Formula; Symmetry; Theory; Result
GaZnRu2Sc4; R-3m; PBEsol; "single-crystal elastic constant C33 198.2 GPa; single-crystal elastic constant C44 38.73 GPa; polycrystalline Poisson's ratio ν (Hill average) 0.341; longitudinal wave speed cL in a polycrystal 5.325 km s⁻¹; vt (polycrystal) 2.616 km s⁻¹; Debye temperature from elastic constants 341.0 K"
Pb3ZnLa5; P6_3/mcm; PBEsol; "single-crystal elastic constant C33 71.76 GPa; single-crystal elastic constant C44 17.40 GPa; polycrystalline Poisson's ratio ν (Hill average) 0.316; longitudinal wave speed cL in a polycrystal 3.083 km s⁻¹; vt (polycrystal) 1.598 km s⁻¹; Debye temperature from elastic constants 170.1 K"
Cu4Pt5W; P4/mmm; PBEsol; "single-crystal elastic constant C33 270.9 GPa; single-crystal elastic constant C44 120.8 GPa; polycrystalline Poisson's ratio ν (Hill average) 0.332; longitudinal wave speed cL in a polycrystal 4.556 km s⁻¹; vt (polycrystal) 2.287 km s⁻¹; Debye temperature from elastic constants 319.8 K"
TiPdIn; P-62m; r2SCAN; "single-crystal elastic constant C33 141.4 GPa; single-crystal elastic constant C44 55.00 GPa; polycrystalline Poisson's ratio ν (Hill average) 0.340; longitudinal wave speed cL in a polycrystal 4.780 km s⁻¹; vt (polycrystal) 2.357 km s⁻¹; Debye temperature from elastic constants 304.4 K"
ZnRu4Hf5; P4/mmm; PBEsol; "single-crystal elastic constant C33 284.0 GPa; single-crystal elastic constant C44 87.78 GPa; polycrystalline Poisson's ratio ν (Hill average) 0.288; longitudinal wave speed cL in a polycrystal 4.804 km s⁻¹; vt (polycrystal) 2.623 km s⁻¹; Debye temperature from elastic constants 340.9 K"
SnRhSr; P4/nmm; PBEsol; "single-crystal elastic constant C33 67.09 GPa; single-crystal elastic constant C44 22.88 GPa; polycrystalline Poisson's ratio ν (Hill average) 0.270; longitudinal wave speed cL in a polycrystal 3.635 km s⁻¹; vt (polycrystal) 2.040 km s⁻¹; Debye temperature from elastic constants 231.1 K"
Al4NiPtCu2; P4/mmm; PBEsol; "single-crystal elastic constant C33 183.3 GPa; single-crystal elastic constant C44 106.1 GPa; Γ-point frequency of the computational cell's topmost phonon branch 381.4 cm^-1; mixing energy relative to Pt3NiAl4 and Cu3NiAl4 in the P4/mmm structure -28.30 meV atom⁻¹; polycrystalline Poisson's ratio ν (Hill average) 0.343; longitudinal wave speed cL in a polycrystal 5.500 km s⁻¹"
Sn6Rh4Ba; I-42m; PBEsol; "single-crystal elastic constant C33 222.6 GPa; single-crystal elastic constant C44 59.84 GPa; polycrystalline Poisson's ratio ν (Hill average) 0.283; longitudinal wave speed cL in a polycrystal 4.582 km s⁻¹; vt (polycrystal) 2.519 km s⁻¹; Debye temperature from elastic constants 300.3 K"
VSiSb; P4/nmm; PBEsol; "single-crystal elastic constant C33 261.9 GPa; single-crystal elastic constant C44 124.6 GPa; polycrystalline Poisson's ratio ν (Hill average) 0.180; longitudinal wave speed cL in a polycrystal 6.527 km s⁻¹; vt (polycrystal) 4.078 km s⁻¹; Debye temperature from elastic constants 530.5 K"
Au4HfSc; P4/mmm; PBEsol; "single-crystal elastic constant C33 304.7 GPa; single-crystal elastic constant C44 73.34 GPa; polycrystalline Poisson's ratio ν (Hill average) 0.327"
Ga2Ir4ScMg; P4/mmm; PBEsol; "single-crystal elastic constant C33 319.3 GPa; single-crystal elastic constant C44 114.7 GPa; polycrystalline Poisson's ratio ν (Hill average) 0.293"
AlMo; P4/nmm; r2SCAN; "single-crystal elastic constant C33 271.5 GPa; single-crystal elastic constant C44 136.9 GPa; polycrystalline Poisson's ratio ν (Hill average) 0.241; longitudinal wave speed cL in a polycrystal 6.973 km s⁻¹; vt (polycrystal) 4.075 km s⁻¹; Debye temperature from elastic constants 542.7 K"